First-principles data

Ga$_2$AlBSb$_4$ [P3m1, trigonal], +1% (0001) biaxial strain; MACE-MPA-0 (machine-learned potential); strain energy per atom 1.849 meV per atom; average in-plane stress (tensile positive) 1.092 GPa
zinc-blende AlAs [F$\bar{4}$3m, cubic], -3% strain applied along the [110] axis; r2SCAN; strain energy per atom 7.997 meV per atom; uniaxial stress (+ tensile, − compressive) -3.781 GPa
Ga$_2$Al$_2$As$_3$Sb [C2, monoclinic], -3% (001) biaxial strain; optB86b-vdW; strain energy per atom 17.05 meV per atom; average in-plane stress (tensile positive) -3.756 GPa
ordered Mg$_{0.5}$Zn$_{0.5}$O [P$\bar{4}$m2, tetragonal], -2% (001) biaxial strain; PBEsol; strain energy per atom 3.205 meV per atom; average in-plane stress (tensile positive) -2.134 GPa
Hf2TiS6 [P-3m1], -2% biaxial strain in the (0001) plane; MACE-MPA-0+D3(BJ) (machine-learned potential); strain energy per atom 9.814 meV per atom; average in-plane stress (tensile positive) -3.970 GPa
α-Al$_4$SiC$_4$, +2% strain applied along the [1$\bar{1}$00] axis; PBEsol; strain energy per atom 4.318 meV per atom; uniaxial stress (+ tensile, − compressive) 6.128 GPa
InAl$_3$P$_2$As$_2$ [P$\bar{4}$m2, tetragonal], +2% strain applied along the [110] axis; PBEsol; strain energy per atom 2.047 meV per atom; uniaxial stress (+ tensile, − compressive) 1.485 GPa
Sc$_3$Sb$_2$Se [Immm, orthorhombic], -2.4% strain applied along the [100] axis; PET-OMAD-S (machine-learned potential); strain energy per atom 3.432 meV per atom; uniaxial stress (+ tensile, − compressive) -1.999 GPa
scheelite-type ZrGeO$_4$, -1.5% (001) biaxial strain; PBEsol; strain energy per atom 6.963 meV per atom; average in-plane stress (tensile positive) -7.256 GPa
ordered ScTe$_{0.5}$Se$_{1.5}$ [P1, triclinic], -4.5% biaxial (010) strain at constant perpendicular cell length; LDA; strain energy per atom 39.62 meV per atom; average in-plane stress (tensile positive) -6.522 GPa
Al$_6$N$_5$P [P31m, trigonal], +2.4% (0001) biaxial strain; r2SCAN; strain energy per atom 15.89 meV per atom; average in-plane stress (tensile positive) 8.898 GPa
SrBi$_2$O$_6$ [P$\bar{3}$1m, trigonal], +4.5% biaxial (10$\bar{1}$0) strain at constant perpendicular cell length; PET-MAD-S 1.6 (machine-learned potential); strain energy per atom 32.95 meV per atom; average in-plane stress (tensile positive) 6.318 GPa
wurtzite BeO [P63mc], -1% biaxial strain in the (10-10) plane; PET-MAD-S 1.6 (machine-learned potential); strain energy per atom 2.108 meV per atom; average in-plane stress (tensile positive) -5.100 GPa
Mg$_2$SiO$_4$ [P$\bar{3}$m1, trigonal], +3% (0001) biaxial strain; r2SCAN; strain energy per atom 13.28 meV per atom; average in-plane stress (tensile positive) 6.420 GPa
ordered ZnS$_{0.4}$Se$_{0.6}$ [Imm2, orthorhombic], -1.2% strain applied along the [010] axis; Stillinger-Weber (force field); strain energy per atom 0.819 meV per atom; uniaxial stress (+ tensile, − compressive) -1.019 GPa
Sb$_4$O$_2$S$_2$TeSe [Cm, monoclinic], -2% strain applied along the [010] axis; r²SCAN+D3(BJ); strain energy per atom 2.883 meV per atom; uniaxial stress (+ tensile, − compressive) -1.901 GPa
Cs$_2$SrPb$_2$Se$_4$ [C2/m, monoclinic], -0.5% (001) biaxial strain; r2SCAN; strain energy per atom 0.235 meV per atom; average in-plane stress (tensile positive) -0.207 GPa
RuPSe [P2$_1$/c, monoclinic], +2.25% biaxial (001) strain at constant perpendicular cell length; PET-OMat-S (machine-learned potential); strain energy per atom 20.21 meV per atom; average in-plane stress (tensile positive) 8.093 GPa
BeHg$_3$TeS$_3$ [R3m, rhombohedral], -2.4% strain applied along the [1$\bar{1}$00] axis; MACE-MPA-0 (machine-learned potential); strain energy per atom 2.032 meV per atom; uniaxial stress (+ tensile, − compressive) -1.028 GPa
Sc$_2$CuAgSn$_2$S$_6$ [Cm, monoclinic], +2% strain applied along the [100] axis; PET-OMAD-S (machine-learned potential); strain energy per atom 1.053 meV per atom; uniaxial stress (+ tensile, − compressive) 0.840 GPa
ScInGa2N4 [R-3m], -1.2% biaxial strain in the (0001) plane; PET-OMAD-S (machine-learned potential); strain energy per atom 4.781 meV per atom; average in-plane stress (tensile positive) -6.129 GPa
BeMgZn$_2$S$_4$ [P$\bar{4}$2m, tetragonal], -1.5% biaxial (100) strain at constant perpendicular cell length; PBEsol; strain energy per atom 4.461 meV per atom; average in-plane stress (tensile positive) -2.641 GPa
ordered Ge$_{0.25}$Si$_{0.75}$ [Cmcm, orthorhombic], -1.5% (001) biaxial strain; LDA; strain energy per atom 5.916 meV per atom; average in-plane stress (tensile positive) -3.120 GPa
Rb$_3$Al$_2$GaBi$_3$H$_3$ [R3, rhombohedral], +1% strain applied along the [1$\bar{1}$00] axis; r2SCAN; strain energy per atom 0.419 meV per atom; uniaxial stress (+ tensile, − compressive) 0.476 GPa
wurtzite ZnTe, +1.2% (0001) biaxial strain; PET-OMat-S (machine-learned potential); strain energy per atom 2.418 meV per atom; average in-plane stress (tensile positive) 1.079 GPa
Ruddlesden-Popper Ba2SnO4 [I4/mmm], +1% uniaxial strain along [110]; MACE-MPA-0 (machine-learned potential); strain energy per atom 0.695 meV per atom; uniaxial stress (+ tensile, − compressive) 1.292 GPa
Al$_2$BAs$_3$ [P3m1, trigonal], -1% strain applied along the [0001] axis; PBEsol; strain energy per atom 1.091 meV per atom; uniaxial stress (+ tensile, − compressive) -1.731 GPa
Ba$_2$AuO$_2$Cl [R$\bar{3}$m, rhombohedral], +2% biaxial (11$\bar{2}$0) strain at constant perpendicular cell length; MACE-MPA-0 (machine-learned potential); strain energy per atom 5.535 meV per atom; average in-plane stress (tensile positive) 1.555 GPa
InGa4As2Sb3 [Imm2], +2% biaxial strain in the (001) plane, other dimensions held; LDA; strain energy per atom 8.433 meV per atom; average in-plane stress (tensile positive) 2.425 GPa
B2NP [Pmn21], -1.5% uniaxial strain along [010]; PBEsol; strain energy per atom 3.558 meV per atom; uniaxial stress (+ tensile, − compressive) -8.749 GPa
MgCeSn [I4/mmm, tetragonal], +2% (100) biaxial strain; PET-OMat-S (machine-learned potential); strain energy per atom 5.846 meV per atom; average in-plane stress (tensile positive) 1.625 GPa
Ta [Im-3m], +4.5% shear strain between [110] and [001]; EAM (force field); strain energy per atom 10.10 meV per atom; shear stress τ 4.043 GPa